DFT results

At the PBE+D3(BJ) level, In3GaTe2Se2 (P3m1) (+1% biaxial strain in the (0001) plane) shows a ΔE vs. the undeformed cell of 1.062 meV/atom and a half-trace of the in-plane stress tensor (compression negative) of 0.597 GPa.
According to PBE+D3(BJ), Mo$_2$Se$_3$Te (P3m1) (ordered P3m1 structure with 24% unlike-atom pairs) has an E$_{rel}$ (reference: P3m1 ordering, 6% unlike pairs) of -0.001 meV/atom.